Formula & Symmetry & Theory & Computed energy gap [eV] \\
\hline
MoTeBr & No. 2 & HSE06+D3 & 1.13 \\